| compound | case | functional | remark | nuclear quadrupole coupling constant C_Q of ¹⁷O [MHz] |
|---|---|---|---|---|
| amorphous InGaZnO4 of low density (5.24 g/cm³) | O atom (bonded to 2 In and 1 Zn at 1.97 to 2.13 Å), defect-free, quenched sample 7 | HSE06 on r2SCAN geometries | such values missed their lab check; a learned potential made the glass | 4.56 |